Calculated properties

RPBE//rev-vdW-DF2 predicts that CH₃OH adsorbate on Ru(0001) predosed with 1.3 hfac per square nanometre (1.59 nm² cell, hfac: hexafluoroacetylacetonate) (remark: the same calculation in rev-vdW-DF2 missed its lab check on clean surfaces; the clean surface's cell may differ in width) has a weakening of adsorption relative to the clean surface (positive if weaker) of -0.20 eV.
DD-r²SCAN predicts that Pd on Al's site in wurtzite AlN in P63mc (net spin 2 μB at charge +1 and 3 μB at charge 0) has a generalized coordinate change ΔQ, charge states +1/0 of 1.69 amu^½ Å and a ΔR_max between charge states +1 and 0 of 0.21 Å.
harmonic transition-state theory on r²SCAN+rVV10//rev-vdW-DF2 gives the elementary step CCC* → C2* + C* on the Al/Cu-terminated (101) surface of θ-CuAl₂ (remark: the same calculation in rev-vdW-DF2 missed its lab check on barriers; the surface itself rearranges) a log10(kf/s⁻¹) at 200 °C of -3.1, a log10(kf/s⁻¹) at 300 °C of -0.2, a log10(kf/s⁻¹) at 400 °C of 1.7 and a log10 of the reverse rate constant in s⁻¹ at 300 °C, per site at unit coverages of 3.6.
r²SCAN+rVV10 predicts that the band of the O-H stretch of hydrogen-bonded OH bonded to two Al (2 modes per cell) at the reacting site before the step O-H* + (O)2HfCl2* → (O)3HfCl* + HCl (earlier: HfCl4 binds at O-H and loses Cl as HCl, then the grafted group loses Cl as HCl to another O-H) on hydroxylated α-Al₂O₃(0001) (15.3 bridging OH/nm²) (1.4 nm² cell) (remark: such values missed their lab check in r2SCAN+rVV10) has an intensity-weighted harmonic frequency ΣI_iω_i/ΣI_i of 3604 1/cm and a harmonic frequency of the deuterated isotopologue (D replacing H) of 2625 1/cm.
HSE06 on r²SCAN geometries gives O on As's site at the As core of the 90° Shockley partial in AlAs in F-43m (Burgers vector 1/6⟨112⟩, line along ⟨110⟩, glide plane (111), core structure: glide set, with the double-period reconstruction, one defect per 16.1 Å of line) (remark: not checked against measurements; includes the potential of a charged line, which depends on the cell) an ε(-1/-3) − E_VBM,bulk at the core of 1.31 eV.
rev-vdW-DF2 predicts that interstitial F at the coincidence interface of C54 TiSi2(001) with two sheets of graphene (one solute atom per 0.59 nm², matched at 1:4 surface cells, rotated by 0.1°, graphene strained by -2.8% and -3.4%, with a the shortest axis and c the longest) (remark: the same calculation in r2SCAN missed its lab check; an idealized interface, with no sites tried inside the graphene; the fracture surfaces are metastable) has a change in Griffith work of interfacial separation per solute atom (Rice-Wang, negative if embrittling), solute on the TiSi₂ fracture surface of -1.03 eV.
DFT (r2SCAN) predicts that interstitial F in amorphous In-Ga oxide (In:Ga = 3:1) (at a site where it rests at charge -1 as a fluoride ion, with F bonded to Ga at 1.98 Å, In at 2.24 Å, Fermi level at the conduction band minimum, against ½F2) (remark: a learned potential made the glass; not checked against measurements; one site in one model; includes a lasting rearrangement of the glass) has a charged-state formation energy (q = -1) of -2.77 eV.
optB88-vdW//rev-vdW-DF2 gives SiH₄ adsorbed on the CH₃O-precovered Si-terminated TaSi₂(101̄2) surface (7.9 CH₃O/nm²) (1.53 nm² cell) (remark: the same calculation in rev-vdW-DF2 missed its lab check on clean surfaces; the surface itself rearranges; the layer rearranges into a lower form than its reference; an adsorbed state may be short-lived; it may split as it lands; the layer has a lower arrangement that the search missed; the search may have missed a lower arrangement of the layer; may include a further rebuilding of the surface; the clean surface was searched harder than the layer; it binds differently on the clean surface) a weakening of adsorption relative to the clean surface (positive if weaker) of 0.37 eV.
r²SCAN ΔSCF on r²SCAN+rVV10 geometries gives a surface Zn atom (bonded to 3 O, and to O of the adsorbate; 1.3 Å below the adsorbate-free surface's top heavy atom) beside the adsorbed product of the step O-ZnEt* + H2O2 → O-Zn(OEt)* + H2O (earlier: ZnEt2 binds at O-H and loses Et as C2H6) on hydroxylated (0001) surface of wurtzite ZnO with 5.6 bridging OH groups per nm² (coverage 0.92 per nm²) (remark: its lab check passed, but had no case like this; the slab has an unscreened polarization field; the slab's own field lowers the top's lines by roughly 0.2 eV against the substrate's; the product may have lower forms) an EB(Zn 2p3/2) − EB(substrate Zn 2p3/2) of 0.20 eV and an initial-state term of ΔEB(Zn 2p3/2) relative to the substrate line of 0.08 eV.
DD-PBE0 on HSE06 geometries gives Cr on Ti's site in tetragonal SrTiO3 in I4/mcm (charge 0, spin 1, about C1 symmetry, nucleus: O with 1 Ti at 1.89 Å, 1 Cr at 2.01 Å and 2 Sr at 2.65 to 2.67 Å, 2.01 Å from the atom with the most spin) (remark: some of the distortion may be the host's own) a Fermi contact hyperfine coupling a_iso of ¹⁷O of 1.62 MHz, an anisotropic ¹⁷O hyperfine coupling constant b (A∥ = a + 2b) of -1.46 MHz, a nuclear quadrupole coupling constant of ¹⁷O of -2.21 MHz and a Voronoi spin population of the atom of 0.002 electrons.
B3LYP-D4/C-PCM predicts that the third transition state in the aqueous cleavage of the Zr-O bond of Zr(OH)3-OSi(OH)3 (a cluster model of a silicate of Zr) by H3PO4 (3 further explicit waters, etchant at 1 mol/L, a path on which the metal first binds the new group; at this point: Zr-O breaks) has a magnitude of the imaginary wavenumber of 73 1/cm.
PBEsol ΔSCF on HSE06 geometries predicts that a Si atom (bonded to 1 S at 2.18 Å and 3 Si at 2.33 to 2.41 Å; bonded to the added S; 0.8 Å into the Si from the interface) at a Si dangling bond (backed by three Si, a model of the Pb1 centre) with added S (charge +1; at the interface) in a stack of SiO2 on Si(001) (remark: atoms' shifts narrowly missed their lab check; one small model of the interface; the frozen core made Si's shifts 12% too large in test molecules) has an EB(Si 2p, with defect) − EB(Si 2p, same atom without defect) of 0.55 eV, an initial-state term of ΔEB(Si 2p) relative to the same atom in the defect-free model of 0.80 eV and a core-hole screening contribution to the Si 2p shift with respect to the same atom in the absence of the defect of -0.25 eV.